1. non-crystalline Si₄O₅N₂, one Kr atom, most favorable site in one cell, center to nearest glass atom 2.86 Å before insertion, shortest contact after insertion 2.96 Å for Kr–O, no thermal motion: r2SCAN+rVV10 (remark: a learned potential made the glass) harmonic wavenumber of the guest with the glass held still (highest mode) 110 cm-1, harmonic wavenumber of the guest with the glass held still (2nd highest mode) 80 cm-1, harmonic wavenumber of the guest with the glass held still (3rd highest mode) 50 cm-1
2. BPSG (Si₂₈B₆P₄O₇₅ model, Si:B:P = 14:3:2), one Ne atom, at one cell's bottleneck, in a ring of 5 Si, 1 B, 1 P and 7 O atoms, centred 2.25 Å from the nearest atom of the undisturbed glass, closest contact Ne to B 2.47 Å, at the transition state: r2SCAN+rVV10 (remark: the glass is a bond-switching model) harmonic wavenumber of the guest with the glass held still (highest mode) 240 cm-1, harmonic wavenumber of the guest with the glass held still (2nd highest mode) 140 cm-1
3. organosilicate glass (SiCOH) with one methyl group to three Si (modelled as Si30C10O55H30), one CO2 molecule, at one cell's lowest site, centred 2.87 Å from the nearest atom of the undisturbed glass, closest contact O to H 2.83 Å, at rest: r2SCAN+rVV10 (remark: the glass is a bond-switching model) harmonic wavenumber of the guest with the glass held still (7th highest mode) 60 cm-1, harmonic wavenumber of the guest with the glass held still (8th highest mode) 40 cm-1
4. amorphous SiOC (9 at.% C, no H, modeled as Si₄₂C₁₀O₆₄), one H2O molecule, most favorable site in one cell, center to nearest glass atom 2.67 Å before insertion, shortest contact after insertion 1.94 Å for H–O, no thermal motion: r2SCAN+rVV10 (remark: the glass is a bond-switching model; for the intact gas, which may also react with the glass) harmonic wavenumber of the guest with the glass held still (highest mode) 3800 cm-1, harmonic wavenumber of the guest with the glass held still (2nd highest mode) 3670 cm-1, harmonic wavenumber of the guest with the glass held still (3rd highest mode) 1580 cm-1, harmonic wavenumber of the guest with the glass held still (4th highest mode) 550 cm-1, harmonic wavenumber of the guest with the glass held still (5th highest mode) 430 cm-1, harmonic wavenumber of the guest with the glass held still (6th highest mode) 330 cm-1